Computed values

tetragonal V<sub>2</sub>ZrH<sub>4</sub> (space group I4<sub>1</sub>/a) (biaxial ε<sub>∥</sub> = +1.2%, (110) plane) was studied in MACE-MPA-0 (machine-learned potential), where its energy relative to the unstrained structure equals 2.036 meV atom⁻¹ and its mean in-plane stress (negative in compression) equals 3.171 GPa. Within SevenNet-0+D3(BJ) (machine-learned potential), orthorhombic Sn<sub>3</sub>Ni<sub>3</sub>Ti<sub>2</sub>Hf (space group Imm2) (ε_[001] = -0.8%, uniaxial) is found to have an energy relative to the unstrained structure of 0.506 meV atom⁻¹ and a σ<sub>uniaxial</sub> (tensile > 0) of -1.141 GPa. orthorhombic Cu<sub>3</sub>Zn<sub>2</sub>Ca (space group Cmmm) ([100] axis strained by +3%, remaining dimensions unchanged) was studied in PW91 (remark: doubtful), where its energy relative to the unstrained structure equals 5.601 meV atom⁻¹. tetragonal Hf<sub>2</sub>SrBaO<sub>6</sub> (space group P4/mmm) (biaxial ε<sub>∥</sub> = +2%, (001) plane) was studied in PBE, where its energy relative to the unstrained structure equals 12.00 meV atom⁻¹ and its mean in-plane stress (negative in compression) equals 6.607 GPa. monoclinic HfCaRb<sub>2</sub>Se<sub>4</sub> (space group C2/m) (ε_[100] = +3.6%, uniaxial) was studied in PBEsol, where its energy relative to the unstrained structure equals 6.340 meV atom⁻¹ and its σ<sub>uniaxial</sub> (tensile > 0) equals 2.026 GPa. Within Stillinger-Weber (force field), orthorhombic Zn<sub>3</sub>SeTe<sub>2</sub> (space group Cmc2<sub>1</sub>) (+4.5% biaxial strain in (001), no Poisson relaxation) is found to have an energy relative to the unstrained structure of 47.48 meV atom⁻¹ and a mean in-plane stress (negative in compression) of 5.889 GPa. Within PET-MAD-S 1.6 (machine-learned potential), trigonal ordered Ge<sub>0.5</sub>Si<sub>4.5</sub>C (space group P3m1) (+2.25% biaxial strain in (0001), no Poisson relaxation) is found to have an energy relative to the unstrained structure of 11.51 meV atom⁻¹ and a mean in-plane stress (negative in compression) of 4.556 GPa. orthorhombic ordered W<sub>0.5</sub>Mo<sub>0.5</sub> (space group Cmmm) (biaxial ε<sub>∥</sub> = +0.75%, (010) plane) was studied in PET-OMAD-S (machine-learned potential), where its energy relative to the unstrained structure equals 2.287 meV atom⁻¹ and its mean in-plane stress (negative in compression) equals 3.062 GPa. Within PET-OMat-S (machine-learned potential), rhombohedral FeMn<sub>2</sub>Te<sub>3</sub> (space group R32) (biaxial ε<sub>∥</sub> = -0.75%, (0001) plane) is found to have an energy relative to the unstrained structure of 0.537 meV atom⁻¹ and a mean in-plane stress (negative in compression) of -0.502 GPa. An isolated sheet of BN (both in-plane lattice constants changed by -0.75%) was studied in r2SCAN, where its energy relative to the unstrained structure equals 3.872 meV atom⁻¹ and its mean in-plane 2D stress (positive = tensile) equals -2.887 N/m. Within PBEsol, ScAlO3 (space group R32) (-0.75% biaxial strain in the (11-20) plane) is found to have an energy relative to the unstrained structure of 1.416 meV atom⁻¹ and a mean in-plane stress (negative in compression) of -2.845 GPa. Within PBE, t-HfO<sub>2</sub> (+4.5% biaxial strain in (001), no Poisson relaxation) is found to have an energy relative to the unstrained structure of 76.01 meV atom⁻¹ and a mean in-plane stress (negative in compression) of 22.03 GPa.